Simulation summary

Q: What does r2SCAN with HSE06 band edges give for a Ca atom occupying a Hf lattice site (CaHf) in ordered Hf₀.₅Zr₀.₅O₂ (P2₁) (an ordered alloy) (remark: a further charge may be stable)?
A: The q_max (stable charge states) is 0.00 e and the lowest stable charge state q is -2 e.

Task: estimate the r2SCAN with HSE06 band edges result for In on La's site in rhombohedral LaAlO3 (R-3c) (remark: a further charge may be stable).
Answer: q_max (stable charge states) 0.00 e and lowest stable charge state q -2 e

Task: estimate the DD-RSH-CAM result for Ge on S's site in stibnite Sb2S3 (Pnma) (on the 4c site with 3 Sb neighbours at a mean 2.75 Å) (remark: a further charge may be stable).
Answer: q_max (stable charge states) 4 e and lowest stable charge state q -2 e

Task: estimate the DD-RSH-CAM result for a Pd atom occupying a Ti lattice site (PdTi) in tetragonal PbTiO₃ (P4mm) (remark: a further charge may be stable).
Answer: q_max (stable charge states) 0.00 e and lowest stable charge state q -4 e

Task: estimate the r2SCAN+rVV10 with HSE06 band edges result for Pd on Al's site in Al2SbAs (P-4m2) (an ordered alloy).
Answer: q_max (stable charge states) 1 e and lowest stable charge state q -1 e

Task: estimate the HSE06 result for a Mn atom occupying a Ta lattice site (MnTa) in Ta₃N₅ (Cmcm) (on the 8f site with 6 N neighbours at a mean 2.09 Å) (remark: a further charge may be stable; this method missed its lab check).
Answer: q_max (stable charge states) 1 e

Task: estimate the r2SCAN with HSE06 band edges result for a Co atom occupying a Sn lattice site (CoSn) in ordered inverse spinel Zn₂SnO₄ (P4₁22) (remark: a further charge may be stable; this method missed its lab check).
Answer: q_max (stable charge states) 1 e and lowest stable charge state q -1 e

Task: estimate the HSE06 result for a C atom occupying a Hf lattice site (CHf) in hafnon (HfSiO₄) (remark: a further charge may be stable; the carriers may be the host's own; a charge may not be stable).
Answer: q_max (stable charge states) 4 e

Q: What does DD-RSH-CAM give for a P atom occupying a Ta lattice site (PTa) in ferroelectric LiTaO₃ (R3c) (remark: the carriers may be the host's own; a charge may not be stable)?
A: The q_max (stable charge states) is 4 e.

Q: What does DD-RSH-CAM give for a vanadium atom occupying an Al lattice site in ordered In₀.₂₅Al₀.₇₅P (P4̄3m) (an ordered alloy) (remark: this method missed its lab check)?
A: The q_max (stable charge states) is 0.00 e and the lowest stable charge state q is -1 e.

Q: What does DD-RSH-CAM give for W on Zn's site in MgZnO2 (Pmc21) (an ordered alloy) (remark: a further charge may be stable)?
A: The q_max (stable charge states) is 4 e and the lowest stable charge state q is 0.00 e.

Q: What does r2SCAN+rVV10 with HSE06 band edges give for vanadium (V, which isn't a vacancy) on Mg's site in MgZnSe2 (P-4m2) (an ordered alloy) (remark: a charge may not be stable; this method missed its lab check)?
A: The q_max (stable charge states) is 2 e.